Calculated properties

At the r²SCAN level, an O atom (bonded to 3 In; to 3 In and 1 Ga without the defect; 3.46 Å from the defect) at interstitial H (charge +1; as a hydroxyl; nearest metals In at 2.5 Å, In at 2.6 Å, In at 2.7 Å, In at 2.7 Å and Ga at 3.2 Å) in a-In-Ga-O (cation ratio In:Ga = 2:1) (remark: such values missed their lab check; a learned potential made the glass) shows a C_Q(¹⁷O) of 3.52 MHz and an asymmetry ηQ of the quadrupole coupling tensor of 0.47.
According to r²SCAN, an O atom (bonded to 3 Ga; 3.74 Å from the defect) at an O vacancy holding two H (charge +2; as one H on metal and a hydroxyl; the missing O was bonded to 2 Ga and 1 Zn; nearest metals Ga at 1.9 Å, Ga at 2.2 Å, Zn at 2.6 Å, Ga at 3.0 Å and Ga at 3.6 Å) in amorphous indium gallium zinc oxide with an atomic ratio of In:Ga:Zn = 1:4:1 (remark: such values missed their lab check; a learned potential made the glass) has a C_Q(¹⁷O) of 5.28 MHz and an asymmetry ηQ of the quadrupole coupling tensor of 0.21.
At the r²SCAN level, an O atom (bonded to 2 Ga and 1 Zn; 3.35 Å from the defect) at an O vacancy (charge +2; the missing O was bonded to 1 Ga and 2 Zn; nearest metals Zn at 2.5 Å, Zn at 2.5 Å, Ga at 2.8 Å, Ga at 3.1 Å and Ga at 3.4 Å) in a-Ga-Zn-O (cation ratio Ga:Zn = 1:1) (remark: such values missed their lab check; a learned potential made the glass; includes a lasting rearrangement of the glass) shows a C_Q(¹⁷O) of 3.72 MHz and an asymmetry ηQ of the quadrupole coupling tensor of 0.83.
At the r²SCAN level, an O atom (bonded to 1 In and 2 Ga at 1.83 to 2.07 Å) in a-In-Ga-O (cation ratio In:Ga = 1:2) (defect-free, quenched sample 4) (remark: such values missed their lab check; a learned potential made the glass) shows a C_Q(¹⁷O) of 5.43 MHz and an asymmetry ηQ of the quadrupole coupling tensor of 0.34.
According to LAK on r²SCAN geometries, an O atom (bonded to 2 Ga and 1 Zn; 3.31 Å from the defect) at interstitial H (charge +1; as a hydroxyl; nearest metals Ga at 2.5 Å, Zn at 2.6 Å, Zn at 2.7 Å, Ga at 2.8 Å and Zn at 3.0 Å) in amorphous Ga-Zn oxide (Ga:Zn = 1:2) (remark: such values missed their lab check; a learned potential made the glass; includes a lasting rearrangement of the glass; the sign means little, as η is near 1) has a C_Q(¹⁷O) of -4.86 MHz.
At the r²SCAN level, an O atom (bonded to 3 In; 2.87 Å from the defect) at an O vacancy (charge 0; the missing O was bonded to 3 In; nearest metals In at 1.8 Å, In at 1.9 Å, In at 2.2 Å, Zn at 3.4 Å and Zn at 3.5 Å) in a-In-Zn-O (cation ratio In:Zn = 5:1) (remark: such values missed their lab check; a learned potential made the glass; it may ionize in a larger cell; includes a lasting rearrangement of the glass; the sign means little, as η is near 1) shows a C_Q(¹⁷O) of 2.81 MHz and an asymmetry ηQ of the quadrupole coupling tensor of 0.99.
At the HSE06 on r²SCAN geometries level, an O atom (bonded to 2 In and 2 Ga; 3.29 Å from the defect) at an O vacancy holding one H (charge -1; as H on metal; the missing O was bonded to 1 In, 1 Ga and 2 Zn; nearest metals Ga at 1.7 Å, Zn at 1.9 Å, In at 2.1 Å, Zn at 2.2 Å and Zn at 3.4 Å) in amorphous InGaZnO4 (cooled at 270 K/ps) (remark: such values missed their lab check; a learned potential made the glass; metals trap two of the electrons, and in HSE06 such forms are almost never as stable as charge +1) shows a C_Q(¹⁷O) of 2.63 MHz.
According to r²SCAN, an O atom (bonded to 4 Zn; 3.09 Å from the defect) at interstitial H (charge -1; as H on metal; nearest metals Zn at 1.6 Å, Ga at 2.6 Å, Zn at 2.7 Å, Zn at 3.0 Å and Ga at 3.0 Å) in a-Ga-Zn-O (cation ratio Ga:Zn = 1:5) (remark: such values missed their lab check; a learned potential made the glass; usually not the lowest form at this charge; includes a lasting rearrangement of the glass; the sign means little, as η is near 1) has a C_Q(¹⁷O) of 1.30 MHz and an asymmetry ηQ of the quadrupole coupling tensor of 0.90.
At the HSE06 on r²SCAN geometries level, an O atom (bonded to 3 Ga; 3.19 Å from the defect) at interstitial H (charge -1; as a hydroxyl; nearest metals Ga at 2.4 Å, Ga at 2.5 Å, Ga at 2.9 Å, Ga at 3.0 Å and Ga at 3.2 Å) in a-Ga-Zn-O (cation ratio Ga:Zn = 5:1) (remark: such values missed their lab check; a learned potential made the glass; metals trap two of the electrons; includes a lasting rearrangement of the glass; the sign means little, as η is near 1) shows a C_Q(¹⁷O) of 4.56 MHz.
At the r²SCAN level, an O atom (bonded to 4 Zn; 3.90 Å from the defect) at interstitial H (charge -1; as H on metal; nearest metals Zn at 1.7 Å, Zn at 1.7 Å, Zn at 2.6 Å, Zn at 2.7 Å and Zn at 2.9 Å) in amorphous In-Zn oxide (In:Zn = 1:2) (remark: such values missed their lab check; a learned potential made the glass; usually not the lowest form at this charge; includes a lasting rearrangement of the glass) shows a C_Q(¹⁷O) of 1.11 MHz and an asymmetry ηQ of the quadrupole coupling tensor of 0.15.
At the LAK on r²SCAN geometries level, an O atom (bonded to 2 Ga and 1 Zn; 3.52 Å from the defect) at interstitial H (charge -1; as a hydroxyl; nearest metals Ga at 2.4 Å, Ga at 2.6 Å, Ga at 2.9 Å, Zn at 3.0 Å and Ga at 3.1 Å) in a-Ga-Zn-O (cation ratio Ga:Zn = 2:1) (remark: such values missed their lab check; a learned potential made the glass; metals trap two of the electrons) shows a C_Q(¹⁷O) of 4.35 MHz.
At the HSE06 on r²SCAN geometries level, an O atom (bonded to 3 In and 1 Zn at 2.02 to 2.23 Å) in amorphous indium gallium zinc oxide with an atomic ratio of In:Ga:Zn = 2:1:3 (defect-free, quenched sample 7) (remark: such values missed their lab check; a learned potential made the glass) shows a C_Q(¹⁷O) of 2.24 MHz.
According to HSE06 on r²SCAN geometries, an O atom (bonded to 2 Ga and 1 Zn; 2.87 Å from the defect) at an O vacancy holding one H (charge +1; as H on metal; the missing O was bonded to 1 Ga and 3 Zn; nearest metals Zn at 1.7 Å, Zn at 2.1 Å, Ga at 2.7 Å, Zn at 2.7 Å and Ga at 3.5 Å) in amorphous indium gallium zinc oxide with an atomic ratio of In:Ga:Zn = 1:3:6 (remark: such values missed their lab check; a learned potential made the glass) has a C_Q(¹⁷O) of 5.34 MHz.
At the HSE06 on r²SCAN geometries level, an O atom (bonded to 3 In; 2.13 Å from the defect) at interstitial H (charge +1; as a hydroxyl; nearest metals In at 2.5 Å, In at 2.5 Å, In at 2.6 Å, In at 3.1 Å and Ga at 3.3 Å) in amorphous indium gallium zinc oxide with an atomic ratio of In:Ga:Zn = 3:2:1 (remark: such values missed their lab check; a learned potential made the glass) shows a C_Q(¹⁷O) of -5.29 MHz.
According to LAK on r²SCAN geometries, an O atom (of a hydroxyl; neighbours Zn at 1.88 Å (which has 4 O), Zn at 1.97 Å (5 O); H at 0.972 Å; 0.97 Å from the defect) at interstitial H (charge +1; as a hydroxyl; nearest metals Zn at 2.3 Å, Zn at 2.5 Å, Zn at 2.8 Å, Ga at 3.1 Å and Zn at 3.1 Å) in amorphous indium gallium zinc oxide with an atomic ratio of In:Ga:Zn = 3:1:2 (remark: such values missed their lab check; a learned potential made the glass; the sign means little, as η is near 1) has a C_Q(¹⁷O) of -6.50 MHz and an asymmetry ηQ of the quadrupole coupling tensor of 0.99.
According to HSE06 on r²SCAN geometries, an O atom (bonded to 2 In and 2 Zn; to 1 In and 2 Zn without the defect; 2.98 Å from the defect) at an O vacancy (charge +2; the missing O was bonded to 1 In and 3 Zn; nearest metals Zn at 1.9 Å, Zn at 2.4 Å, Zn at 2.4 Å, In at 2.6 Å and Zn at 3.1 Å) in amorphous indium gallium zinc oxide with an atomic ratio of In:Ga:Zn = 2:1:2 (remark: such values missed their lab check; a learned potential made the glass) has a C_Q(¹⁷O) of -2.51 MHz.
At the HSE06 on r²SCAN geometries level, an O atom (bonded to 3 Ga; 2.05 Å from the defect) at an O vacancy with two H 3.9 and 4.1 Å away (charge 0; as two H on metals; the missing O was bonded to 3 Ga; the metals nearest to the vacant site are Ga at 2.1 Å, Ga at 2.1 Å, Ga at 2.8 Å, Ga at 2.9 Å and Ga at 2.9 Å) in a-In-Ga-O (cation ratio In:Ga = 1:5) (remark: such values missed their lab check; a learned potential made the glass; includes a lasting rearrangement of the glass) shows a C_Q(¹⁷O) of 6.52 MHz.
At the r²SCAN level, an O atom (bonded to 1 Ga and 3 Zn; 3.86 Å from the defect) at an O vacancy holding two H (charge +2; as one H on metal and a hydroxyl; the missing O was bonded to 1 In, 1 Ga and 2 Zn; nearest metals Ga at 1.9 Å, Zn at 2.0 Å, In at 2.6 Å, Ga at 3.3 Å and Zn at 3.5 Å) in amorphous indium gallium zinc oxide with an atomic ratio of In:Ga:Zn = 1:1:4 (remark: such values missed their lab check; a learned potential made the glass; the structure isn't a minimum in HSE06; the sign means little, as η is near 1) shows a C_Q(¹⁷O) of 1.43 MHz and an asymmetry ηQ of the quadrupole coupling tensor of 0.99.
According to HSE06 on r²SCAN geometries, an O atom (bonded to 2 In and 1 Ga at 1.88 to 2.16 Å) in amorphous indium gallium zinc oxide with an atomic ratio of In:Ga:Zn = 2:3:1 (defect-free, quenched sample 4) (remark: such values missed their lab check; a learned potential made the glass) has a C_Q(¹⁷O) of 5.62 MHz.
At the HSE06 on r²SCAN geometries level, an O atom (bonded to 3 In and 1 Ga; 3.34 Å from the defect) at an O vacancy with one H 2.6 Å away (charge -1; as H on metal; the missing O was bonded to 3 In; the metals nearest to the vacant site are In at 1.6 Å, In at 2.2 Å, In at 2.5 Å, In at 2.8 Å and Ga at 3.0 Å) in a-In-Ga-O (cation ratio In:Ga = 3:1) (remark: such values missed their lab check; a learned potential made the glass; it may ionize in a larger cell; metals trap two of the electrons, and in HSE06 such forms are almost never as stable as charge +1) shows a C_Q(¹⁷O) of 1.23 MHz.
According to HSE06 on r²SCAN geometries, an O atom (bonded to 3 In and 1 Zn at 2.11 to 2.18 Å) in amorphous In-Ga-Zn oxide (In:Ga:Zn = 3:1:1) (defect-free, quenched sample 8) (remark: such values missed their lab check; a learned potential made the glass) has a C_Q(¹⁷O) of 1.63 MHz.
According to HSE06 on r²SCAN geometries, an O atom (bonded to 3 In; to 4 In without the defect; 2.93 Å from the defect) at an O vacancy with one H 3.2 Å away (charge -1; as H on metal; the missing O was bonded to 2 In, 1 Ga and 1 Zn; the metals nearest to the vacant site are Ga at 1.5 Å, In at 1.9 Å, In at 2.1 Å, Ga at 3.7 Å and In at 3.8 Å) in amorphous indium gallium zinc oxide with an atomic ratio of In:Ga:Zn = 4:1:1 (remark: such values missed their lab check; a learned potential made the glass; it may ionize in a larger cell; metals trap two of the electrons, and in HSE06 such forms are almost never as stable as charge +1; includes a lasting rearrangement of the glass) has a C_Q(¹⁷O) of 2.91 MHz.
According to HSE06 on r²SCAN geometries, an O atom (bonded to 2 In and 2 Zn at 2.01 to 2.21 Å) in amorphous indium gallium zinc oxide with an atomic ratio of In:Ga:Zn = 1:1:2 (defect-free, quenched sample 8) (remark: such values missed their lab check; a learned potential made the glass) has a C_Q(¹⁷O) of 3.57 MHz.
According to LAK on r²SCAN geometries, an O atom (bonded to 1 In and 3 Zn; 3.71 Å from the defect) at an O vacancy (charge 0; the missing O was bonded to 1 In and 2 Zn; nearest metals Zn at 1.7 Å, In at 1.8 Å, Zn at 2.3 Å, Zn at 3.4 Å and Zn at 3.5 Å) in a-In-Zn-O (cation ratio In:Zn = 1:1) (remark: such values missed their lab check; a learned potential made the glass; the structure isn't a minimum in HSE06) has a C_Q(¹⁷O) of 3.15 MHz.
According to HSE06 on r²SCAN geometries, an O atom (bonded to 1 Ga and 3 Zn; 3.01 Å from the defect) at interstitial H (charge -1; as a hydroxyl; nearest metals In at 2.5 Å, Zn at 2.6 Å, In at 2.7 Å, In at 2.7 Å and Zn at 2.8 Å) in amorphous indium gallium zinc oxide with an atomic ratio of In:Ga:Zn = 1:2:1 (remark: such values missed their lab check; a learned potential made the glass; it may ionize in a larger cell; metals trap two of the electrons, and in HSE06 such forms are almost never as stable as charge +1; includes a lasting rearrangement of the glass) has a C_Q(¹⁷O) of 2.15 MHz.
According to r²SCAN, an O atom (bonded to 3 Ga at 1.85 to 2.03 Å) in amorphous-phase Ga2O3 (defect-free, quenched sample 6) (remark: such values missed their lab check; a learned potential made the glass) has a C_Q(¹⁷O) of 3.84 MHz and an asymmetry ηQ of the quadrupole coupling tensor of 0.74.
According to LAK on r²SCAN geometries, an O atom (bonded to 1 In and 3 Zn; 2.22 Å from the defect) at an O vacancy (charge 0; the missing O was bonded to 4 Zn; nearest metals Zn at 1.6 Å, Zn at 1.7 Å, Zn at 1.8 Å, Zn at 2.0 Å and Zn at 3.4 Å) in a-In-Zn-O (cation ratio In:Zn = 1:5) (remark: such values missed their lab check; a learned potential made the glass) has a C_Q(¹⁷O) of 1.69 MHz.
According to r²SCAN, an O atom (bonded to 3 In; 3.79 Å from the defect) at interstitial H (charge -1; as H on metal; nearest metals In at 1.8 Å, In at 2.0 Å, In at 2.9 Å, In at 3.1 Å and In at 3.1 Å) in amorphous In2O3 (remark: such values missed their lab check; a learned potential made the glass; usually not the lowest form at this charge; includes a lasting rearrangement of the glass) has a C_Q(¹⁷O) of -3.39 MHz and an asymmetry ηQ of the quadrupole coupling tensor of 0.81.
At the r²SCAN level, an O atom (bonded to 3 In and 1 Zn; 3.29 Å from the defect) at an O vacancy holding one H (charge +1; as H on metal; the missing O was bonded to 4 In; nearest metals In at 1.9 Å, In at 2.4 Å, In at 2.4 Å, In at 2.8 Å and Zn at 3.5 Å) in amorphous In-Zn oxide (In:Zn = 2:1) (remark: such values missed their lab check; a learned potential made the glass) shows a C_Q(¹⁷O) of 1.73 MHz and an asymmetry ηQ of the quadrupole coupling tensor of 0.68.